Simulation summary

When the etch step *Hf + *OH + HF(g) → *Hf-F + H2O(g) (HF turning OH into H2O; once the site has reacted with 1 HF) on clean monoclinic HfO<sub>2</sub>(001) surface (surface area of 1.06 nm² per cell) is calculated with HSE06-D3(BJ)//r²SCAN+rVV10 (remark: not checked against measurements; a better way to the gas may need less; the surface is metastable, as it has a lower form), the desorption energy of the gaseous product is 1.81 eV.
We ran HSE06-D3(BJ)//r²SCAN+rVV10 on the etch step (*NH)2(*O)SiF + HF(g) + H2O(g) → (*NH)(*O)SiF2···*NH2 + H2O(g) (HF adding across the Si-N back bond, with H2O as the proton's relay; NH in place of two of the site's O neighbours) on hydroxylated low-cristobalite SiO<sub>2</sub>(101) with 4.9 non-geminal silanols per nm² (surface area of 1.63 nm² per cell) (remark: not checked against measurements; a better way to the gas may need less) and found that its desorption energy of the gaseous product is 0.54 eV.
When the etch step *OH + *OH → *O + H2O(g) (H2O forming from OH and a neighbouring OH; once the site has reacted with 2 HF) on clean rutile TiO<sub>2</sub>(110) surface (surface area of 1.15 nm² per cell) is calculated with HSE06-D3(BJ)//r²SCAN+rVV10 (remark: not checked against measurements; a better way to the gas may need less; sensitive to the slab's thickness), the desorption energy of the gaseous product is 1.59 eV.
When the etch step *MoF2 + *F → MoF3(g) (the Mo is an adatom, and takes F from the terrace) on Mo(110) with 3.6 F per nm² on its terrace (1.12 nm² cell) is calculated with r²SCAN+rVV10 (remark: not checked against measurements; a structure isn't fully relaxed; the open-shell product is less sure), the desorption energy of the gaseous product is 4.15 eV.
We ran rev-vdW-DF2//r²SCAN+rVV10 on the etch step (*Si)2(*SiH)Si(NH2) + HF(g) + H2O(g) → (*Si)(*SiH)SiF(NH2) + *SiH + H2O(g) (HF breaking the Si-Si back bond, with H2O as the proton's relay) on Si(100)-(2×1) fully covered by NH<sub>2</sub>–Si–Si–H dimers, all oriented the same way within the row (simulation cell of 1.18 nm²) (remark: not checked against measurements; a better way to the gas may need less) and found that its desorption energy of the gaseous product is 0.31 eV.
We ran ωB97M-V//r²SCAN+rVV10 on the reaction P(SiH3)3(g) + Cl* → P(SiH3)2* + SiH3Cl(g) (exchange with a surface group; the two bonds swap partners) at a surface Ge atom next to Ge on chlorine-passivated silicon (001) surface with 2×1 periodicity (A = 2.36 nm² per surface cell) (remark: not checked against measurements; includes a rearrangement after desorption) and found that its desorption energy of the gaseous product is -0.13 eV.
We ran r²SCAN+rVV10 on the etch step *In + *PH2 + HF(g) → *In-F + PH3(g) (HF turning PH2 into PH3; once the site has reacted with 1 HF) on InP(100)-(2×2), ending in P dimers with one H each (1.39 nm² cell) (remark: not checked against measurements; a better way to the gas may need less; the product is barely a minimum) and found that its desorption energy of the gaseous product is 2.00 eV.
When the etch step *OH + *OH → *O + H2O(g) (H2O forming from OH and a neighbouring OH; once the site has reacted with 2 HCl) on wurtzite-type ZnO(10-10), clean surface (surface area of 1.34 nm² per cell) is calculated with HSE06-D3(BJ)//r²SCAN+rVV10 (remark: not checked against measurements; a better way to the gas may need less), the desorption energy of the gaseous product is 1.23 eV.
We ran rev-vdW-DF2//r²SCAN+rVV10 on the reaction N-H* + Ta(NMe2)5 → N-Ta(NMe2)4* + HNMe2 (first ligand exchange) on β-Si3N4(0001) with 6.0 NH2 and 6.0 NH per nm² (1.50 nm² cell) (remark: not checked against measurements; includes a rearrangement after desorption) and found that its desorption energy of the gaseous product is -0.68 eV.
We ran r²SCAN+rVV10 on the etch step *AlF + *F → AlF2(g) (the Al is an adatom, and takes F from the terrace) on Al(111) bearing 8.2 terrace F per nm² (surface area of 1.10 nm² per cell) (remark: not checked against measurements; other bonds change too; the open-shell product is less sure) and found that its desorption energy of the gaseous product is 2.75 eV and its desorption energy of the gaseous product (from its lowest adsorbed form found) is 2.49 eV.
When the etch step *W + *F → WF(g) (the W is an adatom, and takes F from the terrace) on W(110) bearing 0.9 terrace F per nm² (surface area of 1.13 nm² per cell) is calculated with rev-vdW-DF2//r²SCAN+rVV10 (remark: not checked against measurements; a structure isn't fully relaxed; the open-shell product is less sure), the desorption energy of the gaseous product is 6.74 eV.
We ran rev-vdW-DF2//r²SCAN+rVV10 on the ligand transfer F* + SiHCl(CH3)2 → Cl* + SiHF(CH3)2, which hands Cl to a top Zr atom (originally bonded to 5 F and 3 O) on fluorinated monoclinic ZrO2(-111), with 18.0 F per nm² (1.33 nm² cell) (remark: not checked against measurements; includes a rearrangement after desorption; the ligand ends on another atom; the starting site has a lower form; the surface is metastable, as it has a lower form) and found that its desorption energy of the gaseous product is -0.50 eV.
When the etch step *RuBr + *Br → RuBr2(g) (the Ru is an adatom, and takes Br from the terrace) on Ru(0001) with 1.0 Br per nm² on its terrace (1.01 nm² cell) is calculated with rev-vdW-DF2//r²SCAN+rVV10 (remark: not checked against measurements; the open-shell product is less sure), the desorption energy of the gaseous product is 5.54 eV.
We ran RPBE//r²SCAN+rVV10 on the reaction H* + H* → H2(g) (recombinative desorption) at neighbouring atoms of two dimers in one row (Ge-H and Ge-H) on otherwise clean Ge(001)-2×1, with one C atom as the first atom's partner in its dimer (2.56 nm² cell) (remark: not checked against measurements; a structure isn't fully relaxed; includes a rearrangement after desorption; its electronic state is in doubt) and found that its desorption energy of the gaseous product is -0.60 eV.
When the etch step *NbO + *Cl → NbOCl(g) (the Nb is an adatom, and takes Cl from the terrace) on Nb(110) with 3.3 Cl per nm² on its terrace (1.23 nm² cell) is calculated with RPBE//r²SCAN+rVV10 (remark: not checked against measurements; the open-shell product is less sure), the desorption energy of the gaseous product is 3.72 eV and the desorption energy of the gaseous product (from its lowest adsorbed form found) is 4.06 eV.
When the etch step *Al + *OH + HF(g) → *Al-F + H2O(g) (HF turning OH into H2O; once the site has reacted with 1 HF) on bare (0001) surface of α-Al<sub>2</sub>O<sub>3</sub> (surface area of 1.37 nm² per cell) is calculated with ωB97M-V//r²SCAN+rVV10 (remark: not checked against measurements; a better way to the gas may need less; a surface atom is also pulled from its site), the desorption energy of the gaseous product is 1.33 eV.